HSE gives a fluorine–hydrogen defect pair (F$_{\mathrm{i}}$–H$_{\mathrm{i}}$) in germanium-I (minimum-energy configuration at every charge state) a lowest principal value of the elastic dipole (positive if it expands the crystal) (charge 0) of 7.5 eV, a middle principal value of the elastic dipole (positive if it expands the crystal) (charge 0) of 7.5 eV and a highest principal value of the elastic dipole (positive if it expands the crystal) (charge 0) of 11.7 eV.
r²SCAN gives substitutional tin on the lanthanum site (Sn$_{\mathrm{La}}$) in A-type lanthanum oxide (minimum-energy configuration at every charge state) (remark: not checked against measurements) a lowest principal value of the elastic dipole (positive if it expands the crystal) (charge +1, Fermi level at the valence band top) of -7.2 eV, a middle principal value of the elastic dipole (positive if it expands the crystal) (charge +1, Fermi level at the valence band top) of -7.2 eV and a highest principal value of the elastic dipole (positive if it expands the crystal) (charge +1, Fermi level at the valence band top) of 2.1 eV.
GGA-PBEsol predicts that interstitial Pd in HfO2 (Pca21) (in the lowest form on its migration path) (remark: not checked against measurements) has a lowest principal value of the elastic dipole (positive if it expands the crystal) (charge 0) of 11.4 eV, a middle principal value of the elastic dipole (positive if it expands the crystal) (charge 0) of 20.3 eV and a highest principal value of the elastic dipole (positive if it expands the crystal) (charge 0) of 29.0 eV.
r²SCAN gives substitutional germanium on the nitrogen site (Ge$_{\mathrm{N}}$) in wurtzite aluminum nitride (P6$_3$mc) (minimum-energy configuration at every charge state) (remark: not checked against measurements) a lowest principal value of the elastic dipole (positive if it expands the crystal) (charge 0) of 20.2 eV, a middle principal value of the elastic dipole (positive if it expands the crystal) (charge 0) of 25.4 eV and a highest principal value of the elastic dipole (positive if it expands the crystal) (charge 0) of 27.2 eV.
r²SCAN gives substitutional arsenic on the gallium site (As$_{\mathrm{Ga}}$) in hexagonal gallium nitride (minimum-energy configuration at every charge state) (remark: not checked against measurements) a lowest principal value of the elastic dipole (positive if it expands the crystal) (charge 0) of 3.7 eV, a middle principal value of the elastic dipole (positive if it expands the crystal) (charge 0) of 3.7 eV and a highest principal value of the elastic dipole (positive if it expands the crystal) (charge 0) of 15.3 eV.
r²SCAN predicts that substitutional arsenic on the oxygen site (As$_{\mathrm{O}}$) in wurtzite zinc oxide (P6$_3$mc) (minimum-energy configuration at every charge state) (remark: not checked against measurements) has a lowest principal value of the elastic dipole (positive if it expands the crystal) (charge 0) of 12.7 eV, a middle principal value of the elastic dipole (positive if it expands the crystal) (charge 0) of 15.6 eV and a highest principal value of the elastic dipole (positive if it expands the crystal) (charge 0) of 15.8 eV.
r²SCAN predicts that a chlorine–vacancy defect pair (Cl$_{\mathrm{O}}$–V$_{\mathrm{O}}$) in m-zirconia (minimum-energy configuration at every charge state) (remark: not checked against measurements) has a lowest principal value of the elastic dipole (positive if it expands the crystal) (charge +3, Fermi level at the valence band top) of 7.3 eV, a middle principal value of the elastic dipole (positive if it expands the crystal) (charge +3, Fermi level at the valence band top) of 11.1 eV and a highest principal value of the elastic dipole (positive if it expands the crystal) (charge +3, Fermi level at the valence band top) of 16.9 eV.
HSEsol gives a tin–vacancy defect pair (Sn$_{\mathrm{In}}$–V$_{\mathrm{Ga}}$) in IGZO (P2/m) (ordered-cation model, ground-state structure for each q) (remark: not checked against measurements) a lowest principal value of the elastic dipole (positive if it expands the crystal) (charge -2, Fermi level at the valence band top) of -2.8 eV, a middle principal value of the elastic dipole (positive if it expands the crystal) (charge -2, Fermi level at the valence band top) of 4.3 eV and a highest principal value of the elastic dipole (positive if it expands the crystal) (charge -2, Fermi level at the valence band top) of 9.1 eV.
HSE gives F on O's site next to a vacancy of Si in Si2N2O (Cmc21) (in its lowest form at each charge) (remark: the supercell may bias an open shell's anisotropy; not checked against measurements) a lowest principal value of the elastic dipole (positive if it expands the crystal) (charge -1, Fermi level at the valence band top) of 1.8 eV, a middle principal value of the elastic dipole (positive if it expands the crystal) (charge -1, Fermi level at the valence band top) of 4.2 eV and a highest principal value of the elastic dipole (positive if it expands the crystal) (charge -1, Fermi level at the valence band top) of 8.6 eV.
GGA-PBEsol gives a gallium interstitial (Ga$_{\mathrm{i}}$) in cubic yttrium oxide (Ia$\bar{3}$) (in the most stable geometry along its diffusion pathway) (remark: a rival form or path lies close; not checked against measurements) a lowest principal value of the elastic dipole (positive if it expands the crystal) (charge +1, Fermi level at the valence band top) of 6.4 eV, a middle principal value of the elastic dipole (positive if it expands the crystal) (charge +1, Fermi level at the valence band top) of 6.4 eV and a highest principal value of the elastic dipole (positive if it expands the crystal) (charge +1, Fermi level at the valence band top) of 16.9 eV.
r²SCAN gives a phosphorus–oxygen defect pair (P$_{\mathrm{Si}}$–O$_{\mathrm{i}}$) in β-silicon nitride (minimum-energy configuration at every charge state) (remark: not checked against measurements) a lowest principal value of the elastic dipole (positive if it expands the crystal) (charge -1, Fermi level at the valence band top) of -5.7 eV, a middle principal value of the elastic dipole (positive if it expands the crystal) (charge -1, Fermi level at the valence band top) of 6.1 eV and a highest principal value of the elastic dipole (positive if it expands the crystal) (charge -1, Fermi level at the valence band top) of 9.6 eV.
r²SCAN gives a zirconium vacancy (V$_{\mathrm{Zr}}$) in ordered Hf$_{0.5}$Zr$_{0.5}$O$_2$ (Pc) (ordered alloy, lowest-energy configuration for each charge state) (remark: not checked against measurements) a lowest principal value of the elastic dipole (positive if it expands the crystal) (charge -2, Fermi level at the valence band top) of -4.0 eV, a middle principal value of the elastic dipole (positive if it expands the crystal) (charge -2, Fermi level at the valence band top) of 7.6 eV and a highest principal value of the elastic dipole (positive if it expands the crystal) (charge -2, Fermi level at the valence band top) of 18.2 eV.
r²SCAN gives an aluminum–boron defect pair (Al$_{\mathrm{Si}}$–B$_{\mathrm{Si}}$) in diamond cubic silicon (Fd$\bar{3}$m) (minimum-energy configuration at every charge state) (remark: the pair may not be bound) a lowest principal value of the elastic dipole (positive if it expands the crystal) (charge -2, Fermi level at the valence band top) of -8.1 eV, a middle principal value of the elastic dipole (positive if it expands the crystal) (charge -2, Fermi level at the valence band top) of -8.1 eV and a highest principal value of the elastic dipole (positive if it expands the crystal) (charge -2, Fermi level at the valence band top) of -7.2 eV.
r²SCAN predicts that an oxygen–oxygen defect pair (O$_{\mathrm{C}}$–O$_{\mathrm{C}}$) in 4H-silicon carbide (minimum-energy configuration at every charge state) (remark: not checked against measurements) has a lowest principal value of the elastic dipole (positive if it expands the crystal) (charge -1, Fermi level at the valence band top) of -1.3 eV, a middle principal value of the elastic dipole (positive if it expands the crystal) (charge -1, Fermi level at the valence band top) of 2.0 eV and a highest principal value of the elastic dipole (positive if it expands the crystal) (charge -1, Fermi level at the valence band top) of 12.4 eV.
GGA-PBEsol predicts that a silicon antisite on the nickel site (Si$_{\mathrm{Ni}}$) in MnP-type nickel monosilicide (Pnma) (remark: not checked against measurements) has a lowest principal value of the elastic dipole (positive if it expands the crystal) of 3.7 eV, a middle principal value of the elastic dipole (positive if it expands the crystal) of 6.5 eV and a highest principal value of the elastic dipole (positive if it expands the crystal) of 10.5 eV.
DD-r2SCAN predicts that a magnesium–vacancy defect pair (Mg$_{\mathrm{Al}}$–V$_{\mathrm{O}}$) in α-alumina (minimum-energy configuration at every charge state) (remark: not checked against measurements) has a lowest principal value of the elastic dipole (positive if it expands the crystal) (charge -1, Fermi level at the valence band top) of -1.2 eV, a middle principal value of the elastic dipole (positive if it expands the crystal) (charge -1, Fermi level at the valence band top) of 7.7 eV and a highest principal value of the elastic dipole (positive if it expands the crystal) (charge -1, Fermi level at the valence band top) of 9.4 eV.
GGA-PBEsol gives a sulfur interstitial (S$_{\mathrm{i}}$) in beta-gallium oxide (in the most stable geometry along its diffusion pathway) (remark: a rival form or path lies close; not checked against measurements) a lowest principal value of the elastic dipole (positive if it expands the crystal) (charge +2, Fermi level at the valence band top) of 16.6 eV, a middle principal value of the elastic dipole (positive if it expands the crystal) (charge +2, Fermi level at the valence band top) of 23.1 eV and a highest principal value of the elastic dipole (positive if it expands the crystal) (charge +2, Fermi level at the valence band top) of 25.8 eV.
r²SCAN predicts that substitutional germanium on the aluminum site (Ge$_{\mathrm{Al}}$) in rhombohedral lanthanum aluminate (minimum-energy configuration at every charge state) (remark: rough, as the host's stress is far from linear; not checked against measurements) has a lowest principal value of the elastic dipole (positive if it expands the crystal) (charge +1, Fermi level at the valence band top) of 1.9 eV, a middle principal value of the elastic dipole (positive if it expands the crystal) (charge +1, Fermi level at the valence band top) of 2.2 eV and a highest principal value of the elastic dipole (positive if it expands the crystal) (charge +1, Fermi level at the valence band top) of 2.2 eV.
r²SCAN predicts that a magnesium–hydrogen defect pair (Mg$_{\mathrm{Ga}}$–H$_{\mathrm{i}}$) in zinc-blende gallium phosphide (minimum-energy configuration at every charge state) (remark: not checked against measurements) has a lowest principal value of the elastic dipole (positive if it expands the crystal) (charge 0) of 7.9 eV, a middle principal value of the elastic dipole (positive if it expands the crystal) (charge 0) of 8.8 eV and a highest principal value of the elastic dipole (positive if it expands the crystal) (charge 0) of 8.8 eV.
r²SCAN predicts that substitutional phosphorus on the silicon site (P$_{\mathrm{Si}}$) in zircon-type ZrSiO$_4$ (minimum-energy configuration at every charge state) (remark: not checked against measurements) has a lowest principal value of the elastic dipole (positive if it expands the crystal) (charge -1, Fermi level at the valence band top) of 5.1 eV, a middle principal value of the elastic dipole (positive if it expands the crystal) (charge -1, Fermi level at the valence band top) of 5.7 eV and a highest principal value of the elastic dipole (positive if it expands the crystal) (charge -1, Fermi level at the valence band top) of 13.9 eV.
GGA-PBEsol predicts that a chlorine interstitial (Cl$_{\mathrm{i}}$) in wurtzite beryllium oxide (in the most stable geometry along its diffusion pathway) (remark: a rival form or path lies close; not checked against measurements) has a lowest principal value of the elastic dipole (positive if it expands the crystal) (charge -1, Fermi level at the valence band top) of 32.4 eV, a middle principal value of the elastic dipole (positive if it expands the crystal) (charge -1, Fermi level at the valence band top) of 34.9 eV and a highest principal value of the elastic dipole (positive if it expands the crystal) (charge -1, Fermi level at the valence band top) of 42.3 eV.
HSE gives substitutional silicon on the tin site (Si$_{\mathrm{Sn}}$) in cassiterite (tin dioxide) (minimum-energy configuration at every charge state) (remark: the supercell may bias an open shell's anisotropy; not checked against measurements) a lowest principal value of the elastic dipole (positive if it expands the crystal) (charge +1, Fermi level at the valence band top) of -21.6 eV, a middle principal value of the elastic dipole (positive if it expands the crystal) (charge +1, Fermi level at the valence band top) of -18.4 eV and a highest principal value of the elastic dipole (positive if it expands the crystal) (charge +1, Fermi level at the valence band top) of -8.8 eV.
HSE predicts that substitutional aluminum on the titanium site (Al$_{\mathrm{Ti}}$) in anatase titanium dioxide (I4$_1$/amd) (minimum-energy configuration at every charge state) (remark: not checked against measurements) has a lowest principal value of the elastic dipole (positive if it expands the crystal) (charge -1, Fermi level at the valence band top) of -5.3 eV, a middle principal value of the elastic dipole (positive if it expands the crystal) (charge -1, Fermi level at the valence band top) of -3.0 eV and a highest principal value of the elastic dipole (positive if it expands the crystal) (charge -1, Fermi level at the valence band top) of -3.0 eV.
DD-r2SCAN gives O on As's site next to interstitial H in zinc-blende AlAs (F-43m) (in its lowest form at each charge) (remark: not checked against measurements) a lowest principal value of the elastic dipole (positive if it expands the crystal) (charge 0) of -17.4 eV, a middle principal value of the elastic dipole (positive if it expands the crystal) (charge 0) of -14.2 eV and a highest principal value of the elastic dipole (positive if it expands the crystal) (charge 0) of 0.2 eV.
DD-r2SCAN gives an oxygen vacancy (V$_{\mathrm{O}}$) in cubic indium oxide (minimum-energy configuration at every charge state) (remark: not checked against measurements) a lowest principal value of the elastic dipole (positive if it expands the crystal) (charge +2, Fermi level at the valence band top) of 1.8 eV, a middle principal value of the elastic dipole (positive if it expands the crystal) (charge +2, Fermi level at the valence band top) of 4.7 eV and a highest principal value of the elastic dipole (positive if it expands the crystal) (charge +2, Fermi level at the valence band top) of 6.4 eV.
DD-r2SCAN predicts that a hydrogen interstitial (H$_{\mathrm{i}}$) in hafnon (hafnium silicate) (minimum-energy configuration at every charge state) (remark: not checked against measurements) has a lowest principal value of the elastic dipole (positive if it expands the crystal) (charge +1, Fermi level at the valence band top) of -0.4 eV, a middle principal value of the elastic dipole (positive if it expands the crystal) (charge +1, Fermi level at the valence band top) of 2.5 eV and a highest principal value of the elastic dipole (positive if it expands the crystal) (charge +1, Fermi level at the valence band top) of 6.1 eV.
r²SCAN gives a divacancy (V2) (V$_{\mathrm{C}}$–V$_{\mathrm{C}}$) in cubic diamond (carbon) (minimum-energy configuration at every charge state) a lowest principal value of the elastic dipole (positive if it expands the crystal) (charge -2, Fermi level at the valence band top) of -3.3 eV, a middle principal value of the elastic dipole (positive if it expands the crystal) (charge -2, Fermi level at the valence band top) of 1.2 eV and a highest principal value of the elastic dipole (positive if it expands the crystal) (charge -2, Fermi level at the valence band top) of 1.2 eV.
DD-r2SCAN gives substitutional antimony on the silicon site (Sb$_{\mathrm{Si}}$) in alpha-quartz silica (minimum-energy configuration at every charge state) (remark: the supercell may bias an open shell's anisotropy; not checked against measurements) a lowest principal value of the elastic dipole (positive if it expands the crystal) (charge 0) of -0.4 eV, a middle principal value of the elastic dipole (positive if it expands the crystal) (charge 0) of 1.6 eV and a highest principal value of the elastic dipole (positive if it expands the crystal) (charge 0) of 10.2 eV.
DD-r2SCAN predicts that interstitial H in BN (F-43m) (in its lowest form at each charge) (remark: not checked against measurements) has a lowest principal value of the elastic dipole (positive if it expands the crystal) (charge +1, Fermi level at the valence band top) of 3.4 eV, a middle principal value of the elastic dipole (positive if it expands the crystal) (charge +1, Fermi level at the valence band top) of 5.6 eV and a highest principal value of the elastic dipole (positive if it expands the crystal) (charge +1, Fermi level at the valence band top) of 21.8 eV.